* Mo3Al8 (#12), Re substitutional on Mo (ReMo) (12-fold site), 1 out of 9: r²SCAN density of states within about 0.4 eV of the Fermi level 0.215 states/eV per atom
* Cd2ZrScBi2 (#115): GGA-PBEsol density of states within about 0.4 eV of the Fermi level 0.639 states/eV per atom, energy of mixing from CdScBi and CdZrBi in the P4/nmm structure 26.54 meV/atom
* Ni3Au5 (#65): r²SCAN density of states within about 0.4 eV of the Fermi level 0.904 states/eV per atom, spin polarisation near the Fermi level -62.22 %, largest spin moment on one atom 0.754 μB
* Si3GeSn2 (#156): TM density of states within about 0.4 eV of the Fermi level 0.181 states/eV per atom
* Sn2GeSi2 (P-1), Pb substituting for Sn (next to 1 Ge, 2 Si and 1 Sn), 1 in 12: HSE density of states within about 0.4 eV of the Fermi level 0.037 states/eV per atom
* PtAg2Cu3 (Pmmm), Zn substituting for Ag, 1 in 12: HSE density of states within about 0.4 eV of the Fermi level 0.244 states/eV per atom
* CaPuO4 (#166): GGA-PBEsol (remark: doubtful) density of states within about 0.4 eV of the Fermi level 0.607 states/eV per atom, spin polarisation near the Fermi level 99.99 %
* La8FeGa2 (P-1), Ba substituting for La (next to 4 Ga and 10 La), 1 in 24: r²SCAN density of states within about 0.4 eV of the Fermi level 0.904 states/eV per atom
* CaZn2 (#194): r2SCAN+D3(BJ) density of states within about 0.4 eV of the Fermi level 0.415 states/eV per atom
* W2Ir5Pt (Amm2), neutral Pt vacancy, 32-atom cell: GGA-PBEsol density of states within about 0.4 eV of the Fermi level 0.613 states/eV per atom
* ε-tantalum nitride (#189), Cr substitutional on Ta (CrTa) (6-fold site), doped with 16.7% chromium: TASK (remark: doubtful: the cells may differ in a second way, such as a distortion that only some of them made, so their differences needn't come from the stated change) density of states within about 0.4 eV of the Fermi level 0.291 states/eV per atom, spin polarisation near the Fermi level 61.05 %, net spin moment of the cell 1.655 μB, largest spin moment on one atom 2.736 μB
* Al5N4P (#119): GAM density of states within about 0.4 eV of the Fermi level 0.044 states/eV per atom
* TiPdZn2 (#216), Cu substitutional on Pd (CuPd), 1 out of 8: HSEsol density of states within about 0.4 eV of the Fermi level 0.303 states/eV per atom
* Mo3ReS6Se2 (#44), vanadium substitutional on Mo (next to 6 S), 1 out of 6: r2SCAN+D3(BJ)-ATM density of states within about 0.4 eV of the Fermi level 0.244 states/eV per atom
* Hf4TaSe5Te5 (#156), neutral interstitial F (F_i), supercell of 45 atoms: HSE06+D3(BJ) (remark: doubtful: the cells may differ in a second way, such as a distortion that only some of them made, so their differences needn't come from the stated change) density of states within about 0.4 eV of the Fermi level 0.146 states/eV per atom
* Ti2MoAl5 (P4/mmm), Zr substituting for Ti (site 2 of 2), 1 in 8: r²SCAN density of states within about 0.4 eV of the Fermi level 0.616 states/eV per atom